HISS predicts that a regular C-C bond near the SiO2/4H-SiC interface (polar faces, model 4) (1.1 Å into the 4H-SiC from interface 1, the Si face, (0001), of 4H-SiC against SiO2, at a site bonded to 1 C + 3 Si) (remark: one site in one model; shallow levels aren't counted; the defect moves or rebonds away from this site) has an equilibrium defect charge at E_F − E_V = 0, referenced to the 4H-SiC valence band of 2 e and an equilibrium charge state at E_F = E_C in 4H-SiC of 0.00 e.